First-principles data

tetragonal LaAuGa₆ (space group P4/mmm, #123); DFT (PBEsol); density of states within about 0.2 eV of the Fermi energy 0.275 states/eV per atom; arithmetic mean of the Voigt and Reuss shear moduli 38.30 GPa; polycrystalline Young's modulus (Hill) 99.73 GPa; elastic stiffness coefficient c11 119.5 GPa; elastic stiffness coefficient c12 63.08 GPa; elastic stiffness coefficient c13 63.32 GPa
cubic MgPtAgIn (space group F4̄3m, #216), lattice fixed to that of MgPtCuIn; HSE06 hybrid DFT; calculated energy gap 0.00 eV
tetragonal Rh₂CuAl (space group P4mm, #99); MS-B86bl; ΔHf -0.34 eV per atom
K2GaScO4 (space group P2/m); r2SCAN+D3(BJ); static εr 14.0
monoclinic Cs₂Al₂As₂S (space group C2/m, #12), at 2 GPa; HSE06 hybrid DFT; calculated energy gap 2.28 eV
Li2TaNbO6 (space group R3); DFT (PBEsol); calculated energy gap 3.48 eV
trigonal Ba₃Au₂Cu₂As₄ (space group P3̄m1, #164); HSE06 hybrid DFT; calculated energy gap 0.00 eV
hexagonal LuPdSi (space group P6₃/mmc, #194); PET-MAD-S 1.6 (machine-learned potential); V/N 18.1 Å³/atom
orthorhombic Rb₂TlSbO₄ (space group Imm2, #44), lattice fixed to that of Rb₂TlPO₄; DFT (PBEsol) (remark: without LO-TO splitting); ω_max(Γ) 774 cm^-1
B-Ta₂O₅, at 6 GPa; SOGGA; mean high-frequency relative permittivity 5.805; static refractive index n(0) averaged over directions 2.409 [measured: Ta2O5 (phase not stated) at ambient pressure: electronic permittivity 4.84 (from refractive index squared), refractive index 2.24 (single crystal, at 514.5 nm)]
GeBi4Te7 (space group P-3m1), -2% biaxial strain in the (0001) plane; r2SCAN+rVV10; calculated energy gap 0.87 eV [measured: unstrained GeBi4Te7 (P-3m1): band gap 0.21 eV (electrical resistivity)]
orthorhombic SrO₂ (space group Immm, #71); HSE06 hybrid DFT; calculated energy gap 4.20 eV
Al5P4Sb (space group R3m); r2SCAN meta-GGA (remark: without LO-TO splitting); ω_max(Γ) 467 cm^-1
tetragonal Ba₄MgTe₅ (space group I4/mmm, #139); r2SCAN meta-GGA; effective mass of electrons 0.42 m_e
Ba3Sc4O9 (space group R-3); HSE06 hybrid DFT; calculated energy gap 5.20 eV
CsCl-type RhIn, biaxially strained by -3% in the (001) plane; DFT-LDA (remark: without LO-TO splitting); ω_max(Γ) 193 cm^-1
rhombohedral K₅AuP₂ (space group R3̄m, #166); MACE-MPA-0+D3(BJ) (machine-learned potential); lowest ω_opt(Γ) (< 0 if imaginary) 54.40 cm^-1
tetragonal YCo₂Ge₂ (space group I4/mmm, #139); DFT-LDA; density of states within about 0.2 eV of the Fermi energy 0.655 states/eV per atom
PdAgCu (space group P3m1); DFT-LDA; V/N 13.8 Å³/atom
tetragonal ZrTiNb₂Si₂ (space group P4mm, #99); WC; calculated energy gap 0.00 eV
tetragonal Ti₄MoCu₃ (space group P4/mmm, #123); HSE12s; density of states within about 0.2 eV of the Fermi energy 0.611 states/eV per atom; spin polarisation in the vicinity of the Fermi level 4.07 %; maximum spin magnetic moment on a single atom 1.011 Bohr magnetons
cubic TiNiCuAl (space group F4̄3m, #216), biaxially strained by +0.5% in the (001) plane; optB86b-vdW; density of states within about 0.2 eV of the Fermi energy 0.521 states/eV per atom; average band velocity magnitude at EF 3.108 10⁵ m/s; E(ε) − E(0) 0.297 meV atom⁻¹; half-trace of the in-plane stress tensor (compression negative) 0.762 GPa
tetragonal LaPd₂B₂C (space group I4/mmm, #139); vdW-DF-cx (remark: doubtful: it includes the strain energy of another functional's geometry); ΔHf -0.55 eV per atom
orthorhombic Au₃Zn (space group Cmmm, #65); HSE03; calculated energy gap 0.00 eV